First-principles data

Ba2TiSnO6 (P4/mmm), +3.6% shear deformation between [001] and [110] | PBEsol0 | theoretical band gap: 4.9 eV
FeCu3 (I4/mmm), fixed FeIr3 cell | PBEsol | elastic constant C12: 61.66 GPa | elastic constant C13: 55.05 GPa | elastic constant C33: 88.63 GPa | elastic constant C44: 50.19 GPa | largest spin moment on one atom: 2.991 μB | Poisson's ratio (Hill average): 0.292
Na4Ba2SrCaBi4 (C2/m) | PBEsol | theoretical band gap: 0.0 eV
C2H6N10S2 (P-1), -1% biaxial strain parallel to (001) | HSE06+BSE | binding energy of the lowest direct exciton: 1.317 eV | energy of the lowest bright exciton: 2.207 eV